- cesium hexachlorozirconate (Cs$_2$ZrCl$_6$) [P-3m1], +1% uniaxial strain parallel to [1-100]: DFT (r2SCAN) energy relative to the unstrained cell 0.241 meV/atom, uniaxial stress, positive in tension 0.241 GPa